{"compound": "Au3Sn2Ge2", "space_group": "C2/m", "method": "r2SCAN", "ε2^inter(0.5 eV)": 99, "ε2^inter(0.75 eV)": 95, "ε2^inter(1 eV)": 71, "ε2^inter(1.25 eV)": 53, "ε2^inter(1.5 eV)": 46, "ε2^inter(2 eV)": 24}
{"compound": "Nd2CdGe2", "space_group": "P4/mbm", "method": "r2SCAN", "ε2^inter(0.5 eV)": 20, "ε2^inter(0.75 eV)": 19, "ε2^inter(1 eV)": 18, "ε2^inter(1.25 eV)": 19, "ε2^inter(1.5 eV)": 18, "ε2^inter(2 eV)": 23}
{"compound": "CaPtAuAl5", "space_group": "Imm2", "method": "r2SCAN", "ε2^inter(0.5 eV)": 29, "ε2^inter(0.75 eV)": 23, "ε2^inter(1 eV)": 27, "ε2^inter(1.25 eV)": 28, "ε2^inter(1.5 eV)": 27, "ε2^inter(2 eV)": 22}
{"compound": "Fe5Ir", "space_group": "Cmmm", "method": "r2SCAN", "ε2^inter(3 eV)": 17, "ε2^inter(5 eV)": 6.9}
{"compound": "Hf2Ni2Si3", "space_group": "Cmcm", "method": "r2SCAN", "ε2^inter(3 eV)": 15, "ε2^inter(5 eV)": 12}
{"compound": "LaIn3Te4", "space_group": "R-3m", "method": "r2SCAN+rVV10", "ε2^inter(3 eV)": 23, "ε2^inter(5 eV)": 6.8}
{"compound": "Ba3Au2P4", "space_group": "C2/m", "method": "r2SCAN+rVV10", "ε2^inter(3 eV)": 8.9, "ε2^inter(5 eV)": 6.6}
{"compound": "GdZn2", "space_group": "Imma", "method": "r2SCAN", "ε2^inter(0.5 eV)": 78, "ε2^inter(0.75 eV)": 51, "ε2^inter(1 eV)": 32, "ε2^inter(1.25 eV)": 26, "ε2^inter(1.5 eV)": 21, "ε2^inter(2 eV)": 15}